Calculated properties

r2SCAN gives a Ga atom (bonded to 4 O at 1.84 to 1.85 Å) (the lower in coupling of 2 such) in amorphous InGaZnO4 (cooled at 270 K/ps) (defect-free, quenched sample 6) (remark: such values missed their lab check; a learned potential made the glass) a quadrupole coupling C_Q of ⁷¹Ga of 10.7 MHz and a field-gradient asymmetry η of 0.19.